Calculated properties

Zn₄Mg₃S₃Se₄ (Imm2)
functional: PET-OMAD-S (machine-learned potential)
bulk modulus B_0: 59 GPa